Relaxed structures from a DFT study of a Ga vacancy near the interface of pseudomorphic Al0.25Ga0.75N on GaN(0001)

They can include metastable forms and reference structures, such as a clean host or a free molecule. Learned potentials proposed many of the starting structures, and made any amorphous part.

A periodic cell (Al20Ga139N160, charge +2, net moment 1 μB), relaxed in r2SCAN:
319
Lattice="12.7344 0 0 0 11.0283 0 0 0 25.7721" pbc="T T T"
N 2.836 1.646 0.637
N 0.356 1.641 0.688
N 6.303 1.829 0.717
N 9.617 1.825 0.676
N 4.715 4.55 0.717
N 11.21 4.543 0.718
N 1.591 4.627 0.698
N 7.958 4.57 0.712
N 6.353 7.33 0.668
N 9.565 7.33 0.712
N 0.032 7.437 0.671
N 3.149 7.444 0.714
N 4.779 10.108 0.695
N 7.96 10.099 0.71
N 11.133 10.106 0.695
N 1.591 10.528 0.688
N 1.591 0.927 0.93
Ga 7.962 0.913 1.335
Ga 9.569 3.666 1.341
Ga 4.747 6.443 1.335
Ga 7.953 6.418 1.337
Ga 11.179 6.437 1.336
Ga 1.587 6.477 1.344
Ga 6.371 9.167 1.337
Ga 9.544 9.17 1.349
Ga 4.722 0.874 1.356
Ga 11.187 0.871 1.356
Ga 0.083 3.653 1.367
Ga 3.106 3.653 1.357
Ga 6.349 3.674 1.352
Ga 3.194 9.283 1.367
Ga 12.72 9.272 1.356
N 4.706 0.925 3.287
N 7.959 0.924 3.283
N 11.206 0.926 3.286
N 0.035 3.613 3.294
N 3.146 3.613 3.287
N 6.354 3.678 3.294
N 9.561 3.675 3.287
N 1.589 6.435 3.288
N 4.746 6.434 3.284
N 7.956 6.432 3.286
N 11.172 6.431 3.284
N 0.04 9.249 3.287
N 6.354 9.188 3.286
N 9.561 9.19 3.293
N 3.14 9.254 3.295
Ga 6.348 1.843 3.931
Ga 9.567 1.843 3.934
Ga 4.756 4.581 3.932
Ga 7.959 4.593 3.934
Ga 11.158 4.579 3.932
Ga 6.359 7.343 3.935
Ga 9.556 7.342 3.932
Ga 0.016 7.376 3.941
Ga 3.165 7.377 3.937
Ga 4.773 10.112 3.949
Ga 7.957 10.106 3.934
Ga 11.144 10.111 3.949
Ga 0.095 1.781 3.979
Ga 3.085 1.782 3.979
Ga 1.591 4.599 3.951
Ga 1.589 10.233 3.98
N 0.008 1.834 5.913
N 3.172 1.835 5.912
N 6.359 1.834 5.873
N 9.556 1.834 5.875
N 1.591 4.601 5.886
N 4.764 4.593 5.875
N 7.958 4.591 5.879
N 11.151 4.593 5.874
N 6.363 7.349 5.878
N 9.552 7.349 5.877
N 0.001 7.365 5.88
N 3.18 7.365 5.878
N 1.59 10.124 5.914
N 4.773 10.111 5.885
N 7.957 10.107 5.877
N 11.142 10.111 5.885
Ga 4.776 0.918 6.541
Ga 7.957 0.918 6.523
Ga 11.139 0.918 6.542
Ga 0.001 3.681 6.543
Ga 3.18 3.682 6.542
Ga 6.363 3.676 6.526
Ga 9.552 3.676 6.526
Ga 1.591 6.443 6.534
Ga 4.771 6.434 6.526
Ga 7.958 6.43 6.526
Ga 11.143 6.434 6.526
Ga 3.185 9.194 6.545
Ga 6.368 9.187 6.53
Ga 9.547 9.186 6.53
Ga 12.73 9.195 6.545
Ga 1.59 0.922 6.589
N 1.59 0.921 8.515
N 4.774 0.92 8.482
N 7.957 0.921 8.47
N 11.141 0.92 8.483
N -0.001 3.678 8.486
N 3.181 3.678 8.483
N 6.364 3.677 8.474
N 9.551 3.677 8.472
N 1.591 6.436 8.477
N 4.772 6.434 8.472
N 7.958 6.434 8.472
N 11.142 6.434 8.472
N 3.182 9.192 8.487
N 6.365 9.191 8.475
N 9.55 9.191 8.477
N 12.733 9.193 8.485
Ga 3.187 1.842 9.137
Ga 6.368 1.839 9.123
Ga 9.547 1.84 9.121
Ga 12.728 1.841 9.139
Ga 1.592 4.599 9.13
Ga 4.775 4.598 9.124
Ga 7.959 4.596 9.118
Ga 11.138 4.598 9.125
Ga 3.184 7.351 9.127
Ga 6.366 7.352 9.118
Ga 9.549 7.351 9.12
Ga 12.732 7.352 9.125
Ga 1.589 10.107 9.141
Ga 4.778 10.11 9.129
Ga 7.957 10.111 9.121
Ga 11.14 10.11 9.13
N 3.185 1.841 11.079
N 6.367 1.837 11.073
N 9.549 1.84 11.068
N 12.731 1.838 11.085
N 1.593 4.598 11.078
N 4.773 4.598 11.073
N 7.96 4.597 11.069
N 11.138 4.598 11.074
N 3.183 7.35 11.075
N 6.366 7.353 11.066
N 9.549 7.351 11.071
N 12.733 7.353 11.07
N 1.588 10.11 11.085
N 4.777 10.112 11.077
N 7.955 10.112 11.071
N 11.143 10.112 11.077
Ga 1.592 0.922 11.723
Ga 4.775 0.921 11.721
Ga 7.959 0.921 11.716
Ga 11.137 0.921 11.721
Ga 3.184 3.678 11.721
Ga 6.367 3.678 11.705
Ga 9.548 3.676 11.716
Ga 12.732 3.68 11.71
Ga 1.589 6.436 11.719
Ga 4.777 6.436 11.717
Ga 7.956 6.435 11.714
Ga 11.141 6.436 11.717
Ga 3.184 9.19 11.711
Ga 6.367 9.189 11.716
Ga 9.548 9.19 11.705
Ga 12.731 9.188 11.722
N 1.622 0.939 13.68
N 4.745 0.938 13.678
N 7.989 0.938 13.674
N 11.109 0.938 13.678
N 3.183 3.643 13.678
N 9.549 3.642 13.674
N 6.367 3.678 13.65
N 12.732 3.679 13.654
N 1.56 6.453 13.676
N 4.806 6.453 13.674
N 7.927 6.452 13.673
N 11.171 6.453 13.675
N 3.183 9.191 13.655
N 6.367 9.155 13.674
N 9.548 9.191 13.651
N 12.732 9.155 13.678
Al 3.184 1.84 14.279
Ga 6.368 1.841 14.29
Al 9.548 1.84 14.278
Ga 12.732 1.84 14.291
Ga 1.59 4.598 14.29
Ga 4.777 4.597 14.29
Ga 7.957 4.597 14.29
Ga 11.139 4.597 14.29
Ga 3.184 7.353 14.291
Al 6.367 7.353 14.278
Ga 9.549 7.354 14.29
Al 12.732 7.353 14.278
Ga 1.591 10.11 14.291
Ga 4.776 10.11 14.29
Ga 7.958 10.111 14.291
Ga 11.139 10.11 14.29
N 3.184 1.84 16.175
N 9.548 1.841 16.174
N 6.368 1.876 16.249
N 1.56 4.58 16.249
N 4.807 4.579 16.249
N 7.927 4.579 16.25
N 11.17 4.58 16.249
N 3.184 7.388 16.249
N 6.367 7.354 16.174
N 9.549 7.389 16.249
N 12.733 7.352 16.174
N 4.746 10.092 16.248
N 7.989 10.093 16.25
N 11.108 10.092 16.249
N 12.732 1.876 16.251
N 1.622 10.092 16.251
Ga 1.597 0.924 16.842
Ga 4.772 0.923 16.843
Ga 7.964 0.924 16.848
Ga 11.132 0.923 16.843
Ga 3.184 3.674 16.843
Al 6.367 3.678 16.845
Ga 9.549 3.671 16.848
Al 12.732 3.681 16.84
Ga 1.585 6.439 16.846
Ga 4.782 6.438 16.847
Ga 7.952 6.438 16.849
Ga 11.146 6.438 16.847
Al 3.185 9.19 16.839
Ga 6.368 9.184 16.848
Al 9.548 9.191 16.845
Ga 12.73 9.183 16.842
N 6.367 3.677 18.744
N 12.732 3.684 18.737
N 3.188 9.189 18.736
N 9.548 9.19 18.743
N 1.624 0.94 18.809
N 4.746 0.938 18.807
N 7.99 0.939 18.812
N 11.103 0.938 18.807
N 3.184 3.645 18.806
N 9.549 3.639 18.813
N 1.558 6.455 18.811
N 4.809 6.454 18.811
N 7.925 6.453 18.813
N 11.173 6.454 18.811
N 6.368 9.152 18.813
N 12.729 9.151 18.806
Al 3.19 1.844 19.386
Ga 6.369 1.846 19.405
Al 9.547 1.84 19.405
Ga 12.725 1.851 19.382
Ga 1.586 4.595 19.399
Ga 4.782 4.595 19.404
Ga 7.953 4.593 19.407
Ga 11.144 4.596 19.404
Ga 3.185 7.358 19.402
Al 6.367 7.352 19.408
Ga 9.549 7.358 19.407
Al 12.731 7.352 19.403
Ga 1.597 10.099 19.381
Ga 4.772 10.107 19.4
Ga 7.963 10.108 19.407
Ga 11.134 10.107 19.398
N 3.194 1.846 21.283
N 9.548 1.84 21.306
N 6.366 7.351 21.306
N 12.732 7.353 21.303
N 1.624 10.082 21.349
N 6.368 1.877 21.377
N 12.724 1.884 21.351
N 1.559 4.58 21.373
N 4.807 4.579 21.376
N 7.925 4.576 21.376
N 11.174 4.58 21.376
N 3.185 7.392 21.373
N 9.551 7.389 21.376
N 4.744 10.093 21.373
N 7.991 10.093 21.377
N 11.108 10.092 21.373
Ga 1.595 0.924 21.865
Ga 11.132 0.925 21.947
Ga 12.732 9.184 21.944
Ga 4.772 0.924 21.951
Ga 7.964 0.924 21.972
Ga 3.184 3.674 21.951
Al 6.367 3.678 21.97
Ga 9.549 3.672 21.967
Al 12.733 3.681 21.952
Ga 1.586 6.442 21.959
Ga 4.78 6.438 21.968
Ga 7.952 6.436 21.967
Ga 11.148 6.438 21.97
Al 3.185 9.191 21.95
Ga 6.369 9.181 21.962
Al 9.547 9.188 21.966
N 1.622 0.94 23.815
N 4.725 0.944 23.938
N 7.995 0.944 23.947
N 11.122 0.943 23.935
N 3.174 3.624 23.936
N 9.557 3.637 23.937
N 0.008 3.667 23.869
N 6.361 3.677 23.873
N 1.557 6.461 23.93
N 4.796 6.452 23.942
N 7.923 6.451 23.934
N 11.19 6.454 23.944
N 6.364 9.147 23.931
N 0.009 9.167 23.931
N 3.174 9.205 23.867
N 9.552 9.187 23.868
Ga 0.035 1.822 24.42
Al 3.139 1.816 24.438
Ga 1.593 10.155 24.42
Ga 6.358 1.845 24.524
Al 9.561 1.841 24.538
Ga 1.59 4.606 24.51
Ga 4.769 4.587 24.524
Ga 7.955 4.59 24.526
Ga 11.154 4.589 24.524
Al 6.364 7.346 24.536
Ga 9.551 7.349 24.525
Al 0.008 7.369 24.534
Ga 3.176 7.371 24.522
Ga 4.778 10.108 24.509
Ga 7.961 10.104 24.524
Ga 11.132 10.105 24.51

A periodic cell (Al20Ga139N160, charge +2, net moment 1 μB), relaxed in r2SCAN:
319
Lattice="12.7344 0 0 0 11.0283 0 0 0 25.7721" pbc="T T T"
N 12.732 7.329 0.647
N 6.304 1.821 0.727
N 9.613 1.818 0.685
N 1.589 4.625 0.709
N 4.761 4.565 0.712
N 7.957 4.575 0.714
N 11.159 4.562 0.712
N 3.184 7.334 0.691
N 6.362 7.344 0.659
N 9.555 7.346 0.703
N 4.706 10.099 0.703
N 7.96 10.1 0.712
N 11.207 10.102 0.702
N 2.833 1.792 0.845
N 0.341 1.796 0.886
Ga 7.962 0.911 1.336
Ga 9.554 3.662 1.347
Ga 4.782 6.437 1.332
Ga 7.954 6.43 1.333
Ga 11.144 6.435 1.332
Ga 1.586 6.457 1.331
Ga 0.1 9.175 1.251
Ga 3.077 9.184 1.26
Ga 6.35 9.174 1.329
Ga 9.567 9.181 1.341
Ga 4.726 0.868 1.379
Ga 11.187 0.871 1.376
Ga 6.362 3.668 1.358
Ga 0.03 3.756 1.387
Ga 3.152 3.755 1.378
N 1.589 1.363 1.483
N 1.596 1.119 2.903
N 0.014 9.229 3.216
N 3.167 9.232 3.222
N 4.766 0.941 3.293
N 7.961 0.939 3.282
N 11.149 0.942 3.292
N 3.184 3.74 3.3
N 6.364 3.695 3.3
N 9.553 3.693 3.293
N 12.733 3.74 3.306
N 1.589 6.468 3.277
N 4.776 6.466 3.28
N 7.957 6.452 3.284
N 11.145 6.465 3.28
N 6.361 9.21 3.276
N 9.557 9.212 3.283
Ga 1.59 10.107 3.844
Ga 3.219 1.913 3.887
Ga 6.378 1.861 3.937
Ga 9.54 1.862 3.939
Ga 12.7 1.911 3.886
Ga 4.794 4.639 3.946
Ga 7.959 4.617 3.937
Ga 11.122 4.638 3.946
Ga 0 7.38 3.918
Ga 3.182 7.38 3.913
Ga 6.372 7.374 3.933
Ga 9.546 7.373 3.93
Ga 4.772 10.12 3.917
Ga 7.958 10.126 3.926
Ga 11.146 10.121 3.918
Ga 1.592 4.65 3.959
N 0.016 1.859 5.821
N 3.166 1.859 5.822
N 1.591 10.168 5.788
N 6.364 1.857 5.877
N 9.553 1.858 5.878
N 1.591 4.628 5.888
N 4.775 4.62 5.884
N 7.959 4.614 5.881
N 11.142 4.62 5.883
N 0.002 7.387 5.861
N 3.18 7.386 5.859
N 6.367 7.372 5.877
N 9.55 7.372 5.875
N 4.772 10.128 5.857
N 7.958 10.128 5.871
N 11.145 10.129 5.858
Ga 1.591 0.95 6.51
Ga 4.77 0.937 6.506
Ga 7.958 0.935 6.527
Ga 11.147 0.938 6.506
Ga 0 3.701 6.519
Ga 3.182 3.701 6.519
Ga 6.368 3.697 6.532
Ga 9.548 3.697 6.531
Ga 1.591 6.469 6.525
Ga 4.773 6.462 6.526
Ga 7.959 6.452 6.528
Ga 11.143 6.462 6.526
Ga 0.003 9.223 6.501
Ga 3.179 9.223 6.501
Ga 6.367 9.209 6.521
Ga 9.549 9.209 6.521
N 1.591 0.936 8.449
N 0.007 9.212 8.447
N 3.175 9.212 8.449
N 4.768 0.936 8.452
N 7.958 0.933 8.47
N 11.148 0.936 8.452
N -0.001 3.687 8.463
N 3.182 3.687 8.461
N 6.366 3.692 8.476
N 9.55 3.692 8.474
N 7.958 6.449 8.474
N 1.591 6.452 8.466
N 4.771 6.452 8.469
N 11.145 6.452 8.469
N 6.364 9.207 8.466
N 9.552 9.207 8.469
Ga 0 1.851 9.115
Ga 3.182 1.852 9.113
Ga 6.364 1.85 9.115
Ga 9.552 1.851 9.113
Ga 1.592 4.611 9.112
Ga 4.772 4.611 9.117
Ga 7.959 4.611 9.123
Ga 11.142 4.611 9.117
Ga 0.001 7.373 9.111
Ga 3.181 7.372 9.114
Ga 6.366 7.368 9.117
Ga 9.55 7.367 9.119
Ga 1.59 10.128 9.114
Ga 4.772 10.127 9.108
Ga 7.957 10.124 9.117
Ga 11.146 10.127 9.109
N 0 1.843 11.063
N 3.181 1.845 11.058
N 6.364 1.842 11.065
N 9.552 1.844 11.06
N 1.593 4.605 11.062
N 4.77 4.604 11.066
N 7.96 4.604 11.072
N 11.141 4.604 11.066
N 0 7.364 11.059
N 3.182 7.361 11.064
N 6.366 7.36 11.063
N 9.55 7.358 11.069
N 1.589 10.12 11.062
N 4.774 10.119 11.06
N 7.956 10.118 11.067
N 11.146 10.119 11.06
Ga 1.592 0.928 11.714
Ga 4.772 0.926 11.712
Ga 7.959 0.927 11.712
Ga 11.141 0.926 11.712
Ga 0 3.683 11.701
Ga 3.182 3.682 11.712
Ga 6.365 3.682 11.702
Ga 9.551 3.681 11.713
Ga 1.589 6.442 11.71
Ga 4.775 6.442 11.712
Ga 7.956 6.441 11.715
Ga 11.144 6.442 11.712
Ga -0.001 9.197 11.713
Ga 3.182 9.199 11.701
Ga 6.365 9.196 11.712
Ga 9.551 9.198 11.701
N -0.001 3.675 13.647
N 6.365 3.675 13.649
N 3.182 9.191 13.647
N 9.55 9.191 13.648
N 1.621 0.937 13.671
N 4.743 0.937 13.671
N 7.989 0.937 13.671
N 11.111 0.937 13.671
N 3.182 3.639 13.671
N 9.55 3.639 13.672
N 1.56 6.45 13.669
N 4.804 6.451 13.671
N 7.927 6.451 13.674
N 11.173 6.451 13.671
N -0.001 9.155 13.671
N 6.365 9.155 13.671
Al 3.183 1.837 14.278
Ga 6.366 1.837 14.291
Al 9.55 1.837 14.279
Ga 12.733 1.838 14.291
Ga 1.59 4.594 14.29
Ga 4.774 4.594 14.291
Ga 7.957 4.593 14.291
Ga 11.142 4.594 14.29
Al -0.001 7.351 14.277
Ga 3.182 7.352 14.29
Al 6.365 7.352 14.278
Ga 9.55 7.352 14.29
Ga 1.591 10.108 14.291
Ga 4.774 10.109 14.291
Ga 7.958 10.109 14.291
Ga 11.141 10.109 14.291
N 3.182 1.83 16.176
N 9.55 1.829 16.177
N -0.001 7.344 16.175
N 6.365 7.346 16.175
N -0.001 1.865 16.251
N 6.365 1.865 16.252
N 1.56 4.568 16.251
N 4.804 4.568 16.251
N 7.926 4.568 16.252
N 11.173 4.568 16.251
N 3.182 7.379 16.25
N 9.55 7.381 16.25
N 1.622 10.084 16.252
N 4.743 10.085 16.251
N 7.988 10.085 16.252
N 11.11 10.085 16.251
Al -0.001 3.666 16.85
Ga 7.952 6.428 16.849
Ga 11.147 6.427 16.85
Al 3.184 9.181 16.847
Al 9.549 9.183 16.849
Ga 12.732 9.175 16.849
Ga 1.597 0.914 16.852
Ga 4.768 0.914 16.854
Ga 7.963 0.915 16.855
Ga 11.135 0.914 16.854
Ga 3.182 3.659 16.853
Al 6.365 3.666 16.85
Ga 9.55 3.66 16.853
Ga 1.585 6.426 16.851
Ga 4.78 6.427 16.85
Ga 6.365 9.176 16.852
N 3.185 9.175 18.746
N 9.55 9.178 18.748
N 1.623 0.921 18.819
N 4.739 0.924 18.821
N 7.99 0.926 18.822
N 11.11 0.924 18.821
N 3.18 3.618 18.82
N 9.55 3.621 18.82
N 0 3.657 18.75
N 6.364 3.658 18.75
N 1.558 6.433 18.817
N 4.807 6.433 18.815
N 7.924 6.437 18.813
N 11.173 6.434 18.815
N 6.364 9.14 18.818
N 12.73 9.136 18.815
Ga 0.001 1.826 19.416
Al 3.18 1.819 19.419
Ga 6.363 1.827 19.42
Al 9.551 1.821 19.419
Ga 1.585 4.572 19.416
Ga 4.777 4.573 19.414
Ga 7.952 4.576 19.41
Ga 11.148 4.573 19.414
Ga 3.184 7.341 19.406
Al 6.366 7.337 19.409
Ga 9.549 7.343 19.408
Al 12.732 7.334 19.407
Ga 1.596 10.086 19.403
Ga 4.768 10.094 19.417
Ga 7.963 10.093 19.413
Ga 11.136 10.093 19.415
N 3.171 1.808 21.326
N 9.556 1.813 21.323
N 6.364 7.333 21.306
N 12.732 7.329 21.304
N 0.01 1.846 21.396
N 6.358 1.85 21.395
N 1.558 4.546 21.392
N 4.798 4.546 21.387
N 11.181 4.546 21.387
N 7.923 4.554 21.378
N 3.184 7.367 21.375
N 9.551 7.371 21.376
N 1.623 10.057 21.372
N 4.737 10.077 21.394
N 7.99 10.073 21.383
N 11.113 10.076 21.391
Ga 1.596 0.87 21.972
Ga 4.756 0.907 21.994
Ga 7.963 0.903 21.981
Ga 11.145 0.907 21.986
Al 0.002 3.644 21.987
Ga 3.178 3.636 21.987
Ga 9.547 3.649 21.973
Al 6.365 3.655 21.977
Ga 1.585 6.413 21.957
Ga 4.782 6.411 21.963
Ga 7.951 6.417 21.966
Ga 11.145 6.411 21.963
Ga 0.002 9.157 21.963
Al 3.179 9.163 21.968
Ga 6.365 9.164 21.968
Al 9.55 9.171 21.972
N 0.011 3.62 23.91
N 9.549 3.612 23.94
N 6.364 3.652 23.877
N 1.555 6.423 23.92
N 4.811 6.416 23.929
N 7.923 6.434 23.931
N 11.174 6.416 23.928
N 6.36 9.136 23.937
N 12.732 9.11 23.938
N 3.18 9.151 23.876
N 9.554 9.175 23.874
N 1.62 0.831 23.974
N 4.695 0.934 23.996
N 7.994 0.927 23.954
N 11.145 0.931 23.986
N 3.166 3.577 23.98
Ga 0.066 1.789 24.545
Ga 6.354 1.825 24.537
Ga 1.587 4.581 24.527
Ga 4.776 4.56 24.524
Ga 7.954 4.575 24.527
Ga 11.142 4.561 24.524
Ga 3.188 7.31 24.51
Al 6.365 7.331 24.529
Ga 9.55 7.333 24.518
Al 12.728 7.308 24.521
Ga 4.764 10.084 24.519
Ga 7.961 10.089 24.527
Ga 11.144 10.082 24.518
Al 3.103 1.785 24.571
Al 9.563 1.823 24.551
Ga 1.593 10.004 24.597

A periodic cell (Al20Ga139N160, charge +3), relaxed in r2SCAN:
319
Lattice="12.7344 0 0 0 11.0283 0 0 0 25.7721" pbc="T T T"
N 3.281 1.893 0.616
N 6.397 1.835 0.705
N 9.574 1.838 0.665
N 11.179 4.536 0.72
N 1.597 4.59 0.719
N 4.789 4.611 0.704
N 7.969 4.588 0.707
N 0.01 7.339 0.661
N 9.562 7.333 0.706
N 3.172 7.356 0.69
N 6.376 7.364 0.658
N 4.797 10.127 0.681
N 7.97 10.117 0.693
N 11.112 10.104 0.702
N 0.132 1.701 0.931
Ga 7.96 0.927 1.33
Ga 4.739 0.969 1.296
Ga 3.198 3.626 1.297
Ga 6.369 3.67 1.33
Ga 9.546 3.667 1.345
Ga 4.819 6.409 1.325
Ga 7.951 6.421 1.331
Ga 11.12 6.372 1.339
Ga 6.412 9.188 1.327
Ga 9.493 9.157 1.349
Ga 11.047 0.879 1.395
Ga 0.046 3.691 1.413
Ga 1.597 6.418 1.353
Ga 3.485 9.046 1.422
Ga 12.438 9.018 1.434
N 0.99 0.784 1.575
N 1.155 0.861 2.845
N 4.762 0.925 3.272
N 7.94 0.923 3.284
N 11.063 0.923 3.313
N 3.164 3.71 3.276
N 6.349 3.691 3.289
N 9.532 3.687 3.296
N 12.709 3.738 3.333
N 1.579 6.449 3.294
N 7.94 6.448 3.285
N 11.124 6.449 3.285
N 4.76 6.471 3.278
N 3.167 9.222 3.265
N 6.347 9.206 3.279
N 9.528 9.196 3.292
N 12.689 9.174 3.288
Ga 1.552 10.091 3.848
Ga 6.384 1.86 3.935
Ga 12.588 1.933 3.939
Ga 4.787 4.644 3.934
Ga 7.94 4.614 3.94
Ga 6.362 7.372 3.943
Ga 9.525 7.359 3.946
Ga 7.939 10.121 3.947
Ga 9.488 1.866 3.966
Ga 3.404 1.998 3.994
Ga 1.584 4.618 3.967
Ga 11.095 4.63 3.963
Ga 3.166 7.345 3.957
Ga 12.715 7.319 3.97
Ga 4.788 10.141 3.956
Ga 11.084 10.123 3.977
N 1.574 10.154 5.784
N 3.166 1.856 5.862
N 6.35 1.853 5.878
N 9.53 1.856 5.898
N 12.72 1.854 5.85
N 1.58 4.617 5.897
N 4.759 4.615 5.877
N 7.943 4.61 5.884
N 11.124 4.614 5.897
N 3.167 7.378 5.881
N 6.354 7.368 5.882
N 9.537 7.365 5.886
N 12.722 7.369 5.892
N 4.762 10.125 5.88
N 7.944 10.123 5.886
N 11.124 10.123 5.894
Ga 1.567 0.937 6.514
Ga 4.777 0.925 6.548
Ga 7.941 0.93 6.548
Ga 11.119 0.935 6.542
Ga 6.355 3.694 6.539
Ga 12.718 3.701 6.542
Ga 7.945 6.445 6.54
Ga 4.767 6.455 6.541
Ga 3.164 9.218 6.518
Ga 6.358 9.199 6.543
Ga 9.528 9.197 6.55
Ga 12.723 9.213 6.522
Ga 3.17 3.716 6.552
Ga 9.53 3.696 6.55
Ga 1.58 6.455 6.552
Ga 11.122 6.451 6.553
N 1.582 0.932 8.449
N 4.763 0.933 8.475
N 7.947 0.931 8.484
N 11.136 0.934 8.475
N 3.175 3.687 8.479
N 6.356 3.689 8.48
N 9.54 3.69 8.486
N 12.725 3.686 8.478
N 1.583 6.447 8.483
N 4.763 6.448 8.477
N 7.949 6.446 8.48
N 11.134 6.448 8.487
N 3.166 9.21 8.458
N 6.355 9.203 8.479
N 9.541 9.202 8.486
N 12.733 9.209 8.459
Ga 3.172 1.849 9.126
Ga 12.726 1.849 9.128
Ga 6.359 1.852 9.134
Ga 9.541 1.851 9.131
Ga 1.582 4.609 9.134
Ga 4.768 4.61 9.133
Ga 7.95 4.609 9.134
Ga 11.132 4.608 9.135
Ga 3.175 7.369 9.127
Ga 6.359 7.364 9.13
Ga 9.54 7.362 9.137
Ga 12.726 7.37 9.128
Ga 1.581 10.127 9.127
Ga 4.764 10.12 9.127
Ga 7.947 10.122 9.136
Ga 11.137 10.122 9.126
N 3.177 1.845 11.065
N 6.361 1.844 11.076
N 9.548 1.845 11.071
N 12.733 1.843 11.071
N 1.59 4.606 11.075
N 4.768 4.606 11.076
N 7.956 4.604 11.077
N 11.138 4.605 11.077
N 3.179 7.362 11.071
N 6.362 7.36 11.071
N 9.547 7.357 11.079
N 12.731 7.364 11.069
N 1.585 10.122 11.069
N 4.771 10.119 11.07
N 7.952 10.118 11.078
N 11.143 10.118 11.071
Ga 1.589 0.928 11.724
Ga 4.769 0.927 11.721
Ga 7.957 0.928 11.723
Ga 11.138 0.927 11.721
Ga 3.179 3.682 11.721
Ga 6.363 3.685 11.712
Ga 9.547 3.682 11.722
Ga 12.731 3.683 11.712
Ga 1.587 6.445 11.721
Ga 4.772 6.444 11.721
Ga 7.953 6.442 11.724
Ga 11.142 6.443 11.723
Ga 3.178 9.2 11.711
Ga 6.362 9.196 11.722
Ga 9.548 9.198 11.711
Ga 12.731 9.198 11.723
N 1.623 0.94 13.678
N 4.744 0.94 13.675
N 7.992 0.941 13.676
N 11.114 0.94 13.676
N 3.184 3.643 13.675
N 9.552 3.644 13.676
N 0.001 3.678 13.653
N 6.368 3.68 13.653
N 1.562 6.455 13.676
N 4.806 6.456 13.675
N 7.93 6.455 13.677
N 11.176 6.455 13.677
N 0.002 9.159 13.678
N 3.183 9.195 13.653
N 6.367 9.159 13.676
N 9.553 9.195 13.653
Ga 0.002 1.841 14.295
Al 3.185 1.841 14.282
Ga 6.369 1.842 14.291
Al 9.553 1.842 14.28
Ga 1.593 4.598 14.291
Ga 4.777 4.598 14.291
Ga 7.961 4.598 14.293
Ga 11.144 4.598 14.293
Al 0.002 7.356 14.283
Ga 3.184 7.356 14.294
Al 6.369 7.355 14.279
Ga 9.553 7.356 14.293
Ga 1.593 10.112 14.297
Ga 4.776 10.112 14.293
Ga 7.961 10.113 14.291
Ga 11.144 10.112 14.295
N 3.188 1.837 16.178
N 9.558 1.838 16.175
N 6.375 1.872 16.247
N 1.566 4.577 16.248
N 4.812 4.576 16.247
N 7.936 4.576 16.25
N 0.005 7.353 16.181
N 6.374 7.351 16.173
N 7.998 10.091 16.249
N 0.007 1.872 16.254
N 11.179 4.576 16.25
N 3.188 7.388 16.253
N 9.558 7.386 16.251
N 1.628 10.09 16.258
N 4.749 10.089 16.252
N 11.12 10.09 16.255
Ga 4.779 0.922 16.841
Ga 7.973 0.922 16.846
Ga 11.142 0.922 16.846
Al 0.006 3.676 16.843
Ga 3.189 3.671 16.844
Al 6.375 3.675 16.84
Ga 9.558 3.668 16.85
Ga 1.592 6.433 16.846
Ga 4.79 6.435 16.842
Ga 7.96 6.434 16.845
Ga 11.153 6.433 16.848
Al 3.19 9.188 16.847
Ga 6.376 9.181 16.842
Al 9.557 9.188 16.844
Ga 1.604 0.921 16.85
Ga 0.006 9.182 16.853
N 0.009 3.671 18.742
N 6.38 3.672 18.736
N 9.562 9.183 18.743
N 1.635 0.931 18.825
N 4.757 0.935 18.804
N 8.007 0.934 18.81
N 11.12 0.934 18.813
N 3.192 3.637 18.808
N 9.564 3.632 18.816
N 1.568 6.442 18.813
N 4.821 6.447 18.805
N 7.938 6.446 18.809
N 11.185 6.442 18.815
N 0.011 9.147 18.83
N 6.381 9.146 18.805
N 3.191 9.185 18.753
Ga 0.004 1.843 19.396
Al 3.204 1.838 19.391
Ga 6.384 1.842 19.396
Al 9.563 1.833 19.409
Ga 1.594 4.581 19.406
Ga 4.795 4.586 19.396
Ga 7.965 4.586 19.401
Ga 11.16 4.582 19.411
Al 0.009 7.337 19.399
Ga 3.196 7.341 19.391
Al 6.38 7.346 19.397
Ga 9.561 7.35 19.402
Ga 1.609 10.101 19.402
Ga 4.791 10.104 19.387
Ga 7.976 10.102 19.398
Ga 11.14 10.106 19.397
N 3.212 1.839 21.288
N 9.575 1.827 21.312
N 0.01 7.33 21.304
N 6.383 7.343 21.296
N 0.01 1.87 21.373
N 6.389 1.869 21.362
N 1.564 4.559 21.381
N 4.827 4.566 21.363
N 7.943 4.566 21.37
N 11.196 4.558 21.389
N 3.199 7.365 21.364
N 9.568 7.378 21.374
N 1.64 10.081 21.427
N 4.769 10.083 21.356
N 8.008 10.084 21.367
N 11.115 10.091 21.38
Ga 4.796 0.918 21.947
Ga 1.623 0.964 21.907
Al 3.238 9.157 21.909
Ga 6.391 9.172 21.947
Ga 12.711 9.152 21.905
Ga 7.98 0.916 21.957
Ga 11.156 0.922 21.975
Al 0.014 3.657 21.99
Ga 3.205 3.67 21.958
Al 6.384 3.667 21.96
Ga 9.561 3.661 21.964
Ga 1.601 6.415 21.955
Ga 4.806 6.418 21.952
Ga 7.966 6.424 21.956
Ga 11.153 6.414 21.964
Al 9.556 9.177 21.959
N 3.227 9.162 23.849
N 1.666 0.936 23.924
N 4.769 0.925 23.903
N 8.021 0.932 23.926
N 0.025 3.613 23.923
N 3.197 3.632 23.912
N 9.567 3.626 23.934
N 6.382 3.667 23.861
N 1.568 6.436 23.933
N 4.826 6.444 23.923
N 7.937 6.442 23.926
N 11.197 6.429 23.94
N 0.005 9.135 23.942
N 6.386 9.14 23.918
N 9.568 9.173 23.864
N 11.155 0.933 23.974
Ga 1.619 10.101 24.071
Ga 6.386 1.836 24.517
Al 9.57 1.835 24.529
Ga 1.614 4.569 24.526
Ga 4.793 4.577 24.516
Ga 7.966 4.582 24.517
Ga 11.163 4.561 24.526
Al 0.016 7.323 24.519
Ga 3.201 7.322 24.491
Al 6.384 7.344 24.52
Ga 9.56 7.334 24.512
Ga 4.811 10.116 24.485
Ga 7.976 10.104 24.499
Ga 11.132 10.1 24.505
Ga 0.068 1.778 24.574
Al 3.235 1.84 24.567
